DFT results

We ran DFT-r2SCAN on MgCdPbHgSe₄ [No. 82] (remark: doubtful: the cell and its end members may not have kept one structure) and found that its ΔE_mix vs. I4̄2m MgCd₂HgSe₄ and I4̄2m MgPb₂HgSe₄ is 4.372 meV per atom.